Simulation summary

[r2SCAN+D3(BJ)] NbPt3S8 [#164], ε_biax = +3.6% in the (0001) plane: density of states within about 0.4 eV of the Fermi level = 0.234 states/eV per atom, energy relative to the unstrained cell = 30.98 meV/atom, mean in-plane stress, positive in tension = 7.169 GPa
[DFT (LDA)] Pb3SnCd2Te6 [#156]: density of states within about 0.4 eV of the Fermi level = 0.165 states/eV per atom
[rev-vdW-DF2] HfSnSe2Te2 [#6]: density of states within about 0.4 eV of the Fermi level = 0.365 states/eV per atom
[optB86b-vdW] Y3Co4As4 [#71]: density of states within about 0.4 eV of the Fermi level = 0.742 states/eV per atom
[r2SCAN+rVV10] Mn3NP [#63], without spin polarization: density of states within about 0.4 eV of the Fermi level = 1.239 states/eV per atom, energy relative to the ferromagnetic start = 613.5 meV per Mn atom
[DFT-PBEsol] Y2NiGe3 [#191], ε_biax = -1.5% in the (11-20) plane: density of states within about 0.4 eV of the Fermi level = 0.393 states/eV per atom, energy relative to the unstrained cell = 5.477 meV/atom, mean in-plane stress, positive in tension = -3.012 GPa
[DFT-HSE06] MnNi8Pt2Pd [#38]: density of states within about 0.4 eV of the Fermi level = 0.306 states/eV per atom, spin polarisation near the Fermi level = -34.66 %, largest spin moment on one atom = 4.155 μB
[DFT-PBEsol] NbIrSi [Pnma], on the lattice of ZrIrSi: density of states within about 0.4 eV of the Fermi level = 0.474 states/eV per atom, shear modulus (Hill average) = 99.59 GPa, Young's modulus (Hill average) = 253.0 GPa, Poisson's ratio (Hill average) = 0.270, longitudinal speed of sound in a polycrystal = 5.366 km/s, transverse speed of sound in a polycrystal = 3.010 km/s
[DFT (LDA)] HfZr5C3N3 [#8], ε_biax = -1.2% in the (001) plane: density of states within about 0.4 eV of the Fermi level = 0.303 states/eV per atom
[DFT-HSE06] Pd7AgCuSn3 [#44], lattice parameters set to Ni7AgCuSn3 values: density of states within about 0.4 eV of the Fermi level = 0.258 states/eV per atom
[DFT (LDA)] TiReS4 [#164], at p = 3 GPa: density of states within about 0.4 eV of the Fermi level = 0.647 states/eV per atom, spin polarisation near the Fermi level = 3.60 %, largest spin moment on one atom = 0.191 μB
[rev-vdW-DF2] Ge2BiIn3Te8 [Pm]: density of states within about 0.4 eV of the Fermi level = 0.294 states/eV per atom